anti-Ruddlesden–Popper Bi2Ca4O was studied in TPSSh, where its calculated band gap equals 1.40 eV.
Within DFT (PBEsol), intermetallic CoPt7 (Fm-3m) (biaxially strained by +2% in the (001) plane, cell otherwise fixed) is found to have a spin polarisation near the Fermi level of -34.72 %, a largest spin moment on one atom of 2.116 μB, a magnetocrystalline anisotropy (positive for an easy axis) of -0.023 meV/atom, a magnetocrystalline anisotropy per volume (positive for an easy axis) of -0.238 MJ/m³, an orbital moment of the most magnetic element of 0.042 μB and an energy relative to the unstrained cell of 20.59 meV/atom.
the lead aluminum zirconium oxide PbAl2ZrO6 (Amm2) was studied in SevenNet-l3i5 (machine-learned potential), where its formation energy equals -2.62 eV/atom.
cubic perovskite GaLaO3 was studied in DD-RSH-CAM, where its calculated band gap equals 5.59 eV. Experimentally, GaLaO3 (orthorhombic perovskite, Pnma) has a band gap of 4.4 eV.
Within DFT-LDA, ordered Hf0.5Ti0.5SiC2 (P3m1) is found to have an electron effective mass of 0.60 m_e.
Within HSE06 hybrid DFT, intermetallic WPd3 (Pm-3m) is found to have a density of states within about 0.4 eV of the Fermi level of 1.174 states/eV per atom.
Within rVV10, MgCrFe2B4 (Pmmm) is found to have a calculated band gap of 0.00 eV.
CdZn6Te7 (R3m) was studied in r2SCAN meta-GGA, where its calculated band gap equals 1.45 eV.
Within HSE06 hybrid DFT, Ni3PdTi2HfP4 (Pm) (at 8 gigapascals) is found to have a calculated band gap of 0.00 eV.
Ru3AgCu4 (P2/m) was studied in PET-OMat-S (machine-learned potential), where its lowest optical phonon at the zone centre (negative if imaginary) equals 76.10 cm⁻¹.
intermetallic TaNbCo3Al3 (P4mm) (-1% biaxial strain parallel to (001)) was studied in MACE-MPA-0 (machine-learned potential), where its energy relative to the unstrained cell equals 1.454 meV/atom and its mean in-plane stress, positive in tension equals -1.738 GPa.
Within HSE06 hybrid DFT, C10O10Tc2 (C2/c) is found to have a calculated smallest direct gap of 3.737 eV.